Computed values

Q: What does DFT (PBEsol) give for Ti3Nb3Al2C4 [P3m1] (ε_[11-20] = +2%, uniaxial)?
A: The length of lattice vector a is 3.082 Å, the lattice constant c is 18.53 Å, the ρ is 5.646 g/cc, the average nearest-neighbor distance is 2.246 Å, the shortest C–neighbor distance in the first coordination shell is 2.061 Å and the largest C–ligand distance in the first coordination shell is 2.214 Å.

Task: estimate the DFT (PBEsol) result for La2CoO4 [I4/mmm].
Answer: formation energy from the elements -2.7 eV atom⁻¹

Q: What does DFT (PBEsol) give for BaPbZr2O6 [Pmm2]?
A: The lowest zone-centre optic mode frequency (negative when imaginary) is 45.32 1/cm, the average electronic part of the relative permittivity is 5.474 and the n_avg (long-wavelength limit, mean over directions) is 2.340.

Task: estimate the PBE+D3(BJ) result for Ca2H2ClBr [P4mm].
Answer: compression modulus 37 GPa

Q: What does HSEsol give for a sheet of WMoS4 (-1.5% biaxial strain in its plane)?
A: The calculated smallest direct gap is 2.488 eV.

Q: What does DFT (PBE) give for Y5Ni5Ga [Cmcm]?
A: The net spin moment is 0.0 μB per atom.

Task: estimate the PET-MAD-S 1.6+D3(BJ) (machine-learned potential) result for wurtzite AlN [P63mc].
Answer: lowest zone-centre optic mode frequency (negative when imaginary) 248.9 1/cm

Task: estimate the DFT (PBEsol) result for PtPdSi2 [Pmn21].
Answer: cell volume per atom 15 Å³/atom

Task: estimate the PET-OMat-S (machine-learned potential) result for GaAlSb2 [P3m1].
Answer: cell volume per atom 30 Å³/atom

Q: What does SevenNet-l3i5 (machine-learned potential) give for Ba3SnNb2O9 [P-3m1]?
A: The cell volume per atom is 16 Å³/atom.

Q: What does DFT (PBE) give for Bi2O2S [I4/mmm]?
A: The average electron effective mass is 0.19 m_e.

Q: What does PET-OMat-S (machine-learned potential) give for Hf3Si3N8 [Pm]?
A: The formation energy from the elements is -1.1 eV atom⁻¹.

Task: estimate the DFT (PBEsol) result for AlAgCu [Imma] (lattice fixed to that of MgAgCu).
Answer: average nearest-neighbor distance 2.634 Å and average Al-site bond length (16 nearest neighbors) 3.076 Å

Q: What does r2SCAN meta-GGA give for Cd3Zn2S3Se2 [Cm]?
A: The directional harmonic mean hole mass ⟨1/mh*⟩⁻¹ is 0.332 m_e.

Task: estimate the DFT-LDA result for BaCaHfTiO6 [I-4] (under 5 GPa pressure).
Answer: directional harmonic mean hole mass ⟨1/mh*⟩⁻¹ 1.185 m_e

Q: What does revTPSS give for Rb2AgPO4 [P21/m]?
A: The calculated energy band gap is 2.3 eV.

Task: estimate the DFT (PBE) result for CuPt-ordered GaAlAs2 [R3m] (+3.6% biaxial strain in the (0001) plane).
Answer: length of lattice vector a 4.206 Å, lattice constant c 19.58 Å, ρ 4.094 g/cc, average nearest-neighbor distance 2.491 Å, shortest Ga–neighbor distance in the first coordination shell 2.498 Å and largest Ga–ligand distance in the first coordination shell 2.553 Å

Task: estimate the SevenNet-l3i5+D3(BJ) (machine-learned potential) result for AlB5N6 [P-6m2].
Answer: cell volume per atom 11 Å³/atom

Q: What does revPBE+D3(BJ) give for CdZnTe2 [R3m] (sheared by +2.25% between the [1-100] and [11-20] axes)?
A: The calculated smallest direct gap is 0.775 eV.

Task: estimate the DFT (PBE) result for Cd3PAs [Cmme].
Answer: formation energy from the elements 0.1 eV atom⁻¹

Q: What does r2SCAN meta-GGA give for AlSb [F-43m]?
A: The length of lattice vector a is 6.171 Å, the ρ is 4.204 g/cc, the average nearest-neighbor distance is 2.672 Å, the shortest Sb–neighbor distance in the first coordination shell is 2.672 Å and the largest Sb–ligand distance in the first coordination shell is 2.672 Å.
Measurements on it find a = 6.136 Å (zincblende, 298 K) and a density of 4.26 g/cm³ (300 K).

Task: estimate the PBEsol+SOC result for a two-dimensional (2D) nanosheet of TiWS2Se2 (remark: doubtful).
Answer: electronic density of states at the Fermi level N(EF) 0.434 states/eV per atom

Q: What does DFT (PBEsol) give for GaBP2 [R3m]?
A: The single-crystal elastic constant C13 is 49.83 GPa, the single-crystal elastic constant C33 is 281.9 GPa, the single-crystal elastic constant C44 is 73.43 GPa, the VRH Poisson's ratio is 0.208, the hardness (Vickers, empirical estimate) is 12.20 GPa and the longitudinal sound speed in the polycrystalline material is 7.608 km/s.

Q: What does revPBE give for a two-dimensional (2D) nanosheet of NbSe2 (-1.2% in-plane uniaxial strain perpendicular to the shortest lattice vector)?
A: The density of states within about 0.2 eV of the Fermi energy is 0.914 states/eV per atom, the elastic strain energy is 1.255 meV/atom and the uniaxial membrane stress (negative in compression) is -0.889 N/m.

Q: What does DFT (PBE) give for BaAl2TiO6 [R32] (under 4.5 GPa pressure)?
A: The average electron effective mass is 1.06 m_e.

Q: What does DFT (PBE) give for CuPt-ordered InAlP2 [R3m] (-4.5% biaxial strain in the (0001) plane, other dimensions held)?
A: The lowest zone-centre optic mode frequency (negative when imaginary) is 66.44 1/cm and the average electronic part of the relative permittivity is 9.144.

Task: estimate the SevenNet-l3i5 (machine-learned potential) result for BaAg2SnS4 [I222] (biaxially strained by +1% in the (001) plane, cell otherwise fixed).
Answer: elastic strain energy 1.228 meV/atom and mean in-plane normal stress in the tension-positive convention 0.735 GPa

Q: What does r²SCAN0 give for InAlGa2O6 [Cm] (+3.6% axial strain along [100] at fixed cross-section)?
A: The calculated energy band gap is 4.6 eV.

Q: What does DFT (PBEsol) give for InAs [P63mc] (lattice fixed to that of InSb)?
A: The compression modulus is 17 GPa.
When unstrained InAs (zincblende, F-43m) is measured, the bulk modulus is 60 GPa.

Q: What does PET-OMAD-S (machine-learned potential) give for orthorhombic NiGe [Pnma] (under biaxial strain of +1.6% in the (001) plane)?
A: The elastic strain energy is 4.315 meV/atom and the mean in-plane normal stress in the tension-positive convention is 3.185 GPa.

Q: What does DFT-LDA give for HfW2TiSi4 [Pm] (remark: doubtful: it includes the strain energy of another functional's geometry)?
A: The formation energy from the elements is -0.4 eV atom⁻¹.

Q: What does PBE+rVV10L give for Ge2SbGaTe5 [P3m1] (under biaxial strain of +1% in the (0001) plane)?
A: The elastic strain energy is 1.076 meV/atom and the mean in-plane normal stress in the tension-positive convention is 0.649 GPa.